crystal, symmetry, system, theory, remark, result
amorphous InGaZnO4 cooled from the melt at 270 K/ps, -, "O atom (bonded to 1 In, 1 Ga and 1 Zn at 1.81 to 2.16 Å), quenched, defect-free, sample ID 5", LAK on r2SCAN geometries, "such values missed their lab check; a learned potential made the glass; the sign means little, as η is near 1", NQCC C_Q for ¹⁷O -3.69 MHz
orthorhombic (Pca2_1) HfO2(001) ferroelectric capacitor with Au(111) electrodes at zero bias, -, "8 cation layers, mismatch taken up by straining the fcc Au, abrupt interfaces, no domain walls, P = 0 taken at cubic fluorite", r2SCAN+rVV10, not checked against measurements; an electrode reconstructed, out-of-plane electric field E_film (negative if opposed to the polarization P) 0.2 MV/cm
bare Cu(111), -, "reaction [C4H9S]* + Hf(NMe2)4 → NMe2* + [C4H9S]Hf(NMe2)3 (Hf(NMe2)4 = tetrakis(dimethylamido)hafnium) at a full inhibitor layer of butanethiol (bound by BuSH → C4H9S* + ½ H2; 6.1 per nm²), less one molecule per cell,, 1.48 nm² cell, gas at 10 Pa", transition-state theory on optB88-vdW//r2SCAN+rVV10, "not checked against measurements; a surface atom is drawn up, over an unknown barrier; an inhibitor lifts off the surface, over an unknown barrier; from a constrained structure, not a true saddle; with estimated vibrations", log10 of the forward rate constant from the adsorbed state (s⁻¹) at 250 °C -18.8
Hg3Tl, Pm-3m, r2SCAN structure, DFT (PBEsol), -, v_F (Fermi-surface average) 13.0 ×10⁵ m/s
the reaction CH3NH2* → CH3* + NH2* on Hf/N-terminated HfN(100), -, -, harmonic transition-state theory on r2SCAN+rVV10//rev-vdW-DF2, the same calculation in rev-vdW-DF2 missed its lab check on barriers; the program warned about an electronic state, log10 of the forward rate constant in s⁻¹ at 200 °C -0.1; log10 of the forward rate constant in s⁻¹ at 300 °C 2.3; log10 of the forward rate constant in s⁻¹ at 400 °C 4.0; base-10 logarithm of the per-site reverse rate constant in s⁻¹ at 300 °C and unit coverages -11.5; base-10 logarithm of the reactive sticking coefficient at 300 °C -3.0
Ru(0001) (clean surface), -, "Si atom (in C3H9Si; bonded to 3 C, and to 3 Ru of the surface) of reacted SiMe3Cl (split into C3H9Si (on Ru) and Cl (on Ru)), at a coverage of 0.99/nm²", RPBE ΔSCF on r2SCAN+rVV10 geometries, not checked against measurements; other products may be lower, "Si 2p3/2 CLS (reference: Si bonded to 3 C and Cl in gaseous SiMe3Cl, adsorbate-free surface WF added) -2.25 eV"
GaF3 (01-12) with one GaF3 unit added, -, "reaction Ga* + 3 F* + CH4(g) → GaF2(CH3)(g) + HF(g) at the added Ga atom (originally bonded to 6 F), 2.01 nm² surface cell", HSE06-D3(BJ)//r2SCAN+rVV10, r2SCAN+rVV10 missed its lab check on which materials etch, energy of the overall reaction per atom removed 2.94 eV
an O vacancy with added H and F near the interface of amorphous Al2O3 on bixbyite In2O3(001), -, 0.1 Å into the amorphous Al2O3 from interface 1, HISS, one site in one model; a nearby site is lower; a lower state of another sort isn't counted; a lower structure may be missing; not checked against measurements, binding energy (positive if bound) relative to a free H atom and a free F atom (charge +2 before and after) 8.52 eV; binding energy (positive if bound) relative to a free H atom and a free F atom (Fermi level at the VBM of bixbyite In2O3) 8.52 eV; binding energy (positive if bound) relative to a free H atom and a free F atom (Fermi level at mid-gap of bixbyite In2O3) 8.52 eV
hydrogenated amorphous silicon nitride (SiN:H) with 20% H (modelled as Si44N62H26), -, one CO molecule, r2SCAN on r2SCAN+rVV10 geometries, "not checked against measurements; the glass is a bond-switching model; for the intact gas, which may also react with the glass; in some cells what the saddle joins is unconfirmed, or the gas reacts beyond the saddle", "median permeation barrier over 5 cells (highest point on the lowest-barrier path through the glass, relative to the free gas) 2.93 eV; median diffusion barrier over 5 cells (highest point on the lowest-barrier path through the glass, relative to the lowest-energy site) 2.32 eV"
gaseous TiH2F⁻, -, "triplet, anion of: fluorodihydridotitanium", ωB97X-D3(BJ), -, "vibrational wavenumber in the harmonic approximation (mode 1 out of 6, lowest first) 294 cm-1; vibrational wavenumber in the harmonic approximation (mode 2 out of 6, lowest first) 302 cm-1; vibrational wavenumber in the harmonic approximation (mode 3 out of 6, lowest first) 469 cm-1; vibrational wavenumber in the harmonic approximation (mode 4 out of 6, lowest first) 603 cm-1; vibrational wavenumber in the harmonic approximation (mode 5 out of 6, lowest first) 1294 cm-1; vibrational wavenumber in the harmonic approximation (mode 6 out of 6, lowest first) 1324 cm-1"
the gas-phase reaction SbCl3(NMe3) → SbCl3 + NMe3, -, -, a collision-limit estimate on CCSD(T)//PBE0-D3(BJ), not checked against measurements, upper limit of log10 k∞ (k∞ in s⁻¹) at 200 °C 11.3; upper limit of log10 k∞ (k∞ in s⁻¹) at 300 °C 12.5
an SnS-type monolayer of SnTe, -, "at -1% biaxial strain, relaxed from a polar start", DFT-LDA, not checked against measurements; it has no polar well, armchair lattice constant 4.392 Å; unit-cell length along the zig-zag direction 4.392 Å; distance between the top and bottom atomic planes 3.15 Å; off-centre shift of the cations in the armchair direction 0.000 Å; 2D stress σ along the armchair direction (σ > 0 for tension) -0.86 N/m; σ_2D along the zigzag direction (tensile > 0) -0.86 N/m
gaseous methoxo(methyl)bis(methylcyclopentadienyl)zirconium (Zr(MeCp)2Me(OMe)), -, "Zr atom (bonded to O and 11 C), molecule in isolation", RPBE ΔSCF on r2SCAN+rVV10 geometries, "its lab check passed, but lacked some of these elements; less sure for a transition metal in a compound", Zr 3d5/2 binding energy shift relative to Zr bonded to 4 Cl in gas-phase ZrCl4 -3.40 eV
"Mo(H2O)(NH2)_ads → Mo(NH2)_ads + H2O_ads on Mo2N(001) (β phase, Mo/N surface termination)", -, -, r2SCAN+rVV10//rev-vdW-DF2, this method puts whole depositions too far uphill, reaction energy at infinite separation of the adsorbed species 0.14 eV
Co-doped tetragonal (P42/nmc) ZrO2 with Co on 9.38% of cation sites and compensating vacancies on 4.69% of O sites, -, "fully relaxed, single Zr29Co3O61 SQS", r2SCAN meta-GGA, "the same calculation in r2SCAN+rVV10 missed its lab check; the tetragonal cell is distorted, and is tetragonal only on average", mean static relative permittivity at constant strain 34.9; lowest principal static dielectric constant at constant strain 21.6; intermediate principal static dielectric constant at constant strain 36.4; largest principal static ε_r at constant strain 46.8
2H-MoS2 (P63/mmc) with As on 2.08% of the S sites (7.7×10²⁰ cm⁻³), -, "bulk layered crystal, periodic array of neutral dopants, at the undoped r2SCAN+rVV10 lattice, no spin-orbit coupling", LAK on r2SCAN+rVV10 geometries, not checked against measurements, Fermi energy below the valence band edge for jellium doping of the pure host to the same hole density 0.385 eV